Compound  Case  Functional  Remark  Difference in gas-referenced transition-state energy between the covered and clean surfaces (covered − clean) [eV]
HCOOH* → CHOH* + O* on EtCp-precovered Ru(10-15) (1.8 EtCp/nm²)  cell cross-section 1.69 nm^2  r²SCAN+rVV10//rev-vdW-DF2  the same calculation in rev-vdW-DF2 missed its lab check on clean surfaces' barriers; the clean surface was searched harder than the layer; the clean surface's cell may differ in width  0.11